Formula, Symmetry, System, Functional, Remark, Result
Cd2Hg2ZnSTe4, "Cm, No. 8", -, SCAN+rVV10, doubtful: it includes the strain energy of another functional's geometry, Cd4ZnSTe4–Hg4ZnSTe4 mixing energy (Cm endmembers as reference) 8.673 meV per atom
Y2Sc6C, Fm-3m, -, SevenNet-0 (machine-learned potential), -, longitudinal wave velocity of the polycrystalline aggregate 4.475 km/s; aggregate shear-wave velocity VS 1.835 km/s; Debye temperature from elastic constants 212.7 K
CuGePSe, R3m, -, DFT (PBEsol), -, softest optical mode frequency at q = 0 (negative if unstable) 59.80 cm⁻¹
Mg2CdSnS4, R3m, -, PET-MAD-S 1.6 (machine-learned potential), -, c44 38.54 GPa; Poisson's ratio (Voigt–Reuss–Hill average) 0.276; longitudinal wave velocity of the polycrystalline aggregate 5.401 km/s; aggregate shear-wave velocity VS 3.006 km/s; Debye temperature from elastic constants 367.1 K
ScCo2Zr, "Fm-3m, No. 225", -, HSE06 hybrid DFT, -, average volume per atom 16.6 Å³ per atom
NbCoIrSi2, "I-4m2, No. 119", -, r2SCAN meta-GGA, -, enthalpy of formation -0.54 eV/atom
GaAl2P3, P3m1, -2.4% uniaxial strain along [0001], r2SCAN meta-GGA, -, average Poisson strain 0.492 %
CsRbAgSb, Ama2, +1.5% biaxial strain in the (001) plane, HSE06 hybrid DFT, -, theoretical bandgap energy 1.70 eV
AsPO2F6, P-1, at 8 GPa, PET-OMAD-S+D3(BJ) (machine-learned potential), without LO-TO splitting, highest Γ-point phonon frequency 1180 cm⁻¹
Mn4Fe2Si5Ge, "Imm2, No. 44", -, r2SCAN meta-GGA, -, average nearest-neighbor distance around Si (CN = 6) 2.438 angstrom
boron nitride, "F-43m, No. 216", "ε_[001] = +3.6%, uniaxial", PET-OMAD-S (machine-learned potential), -, ΔE vs. the undeformed cell 15.14 meV per atom; axial stress under uniaxial loading (tensile positive) 23.49 GPa
CaCuAs, P63/mmc, -, vdW-DF3-opt1, -, enthalpy of formation -0.86 eV/atom
Nb4WCN4, "P-6m2, No. 187", -, r2SCAN-L, -, electronic density of states near the Fermi level (within about 0.2 eV) 0.254 states/eV per atom
Hg4As5P3, "P1, No. 1", -, DFT (PBEsol), -, effective mass of electrons 0.12 m_e
Sr4CaTe5, "I4/mmm, No. 139", -, HSE06 hybrid DFT, -, theoretical bandgap energy 2.45 eV
K2CaZn2Te4, C2/m, -, DFT (PBEsol), -, enthalpy of formation -0.91 eV/atom
GaAlAs2, Pmn21, -, DFT (PBEsol), -, enthalpy of formation -0.37 eV/atom
Cs2Mg2Si2O7, P-31m, -, DFT (PBEsol), -, K0 111 GPa
Hg4Zn3Se2Te5, "R3m, No. 160", -, DFT (PBEsol), without LO-TO splitting, highest Γ-point phonon frequency 211 cm⁻¹
Sc4TiNbIn6, "I4/mmm, No. 139", -, PET-OMat-S (machine-learned potential), without LO-TO splitting, highest Γ-point phonon frequency 241 cm⁻¹
palladium trifluoride, "R-3c, No. 167", -, MACE-MPA-0 (machine-learned potential), without LO-TO splitting, highest Γ-point phonon frequency 429 cm⁻¹
Sc3ZrSn2, P-4m2, -, DFT (PBEsol), -, electronic density of states near the Fermi level (within about 0.2 eV) 0.785 states/eV per atom
cubic zirconia, -, -, vdW-DF3-opt2, -, highest Gamma-point phonon wavenumber of the calculated cell 674.1 cm⁻¹
Cd3SSe2, "Imm2, No. 44", -, DFT (PBEsol), -, average volume per atom 26.9 Å³ per atom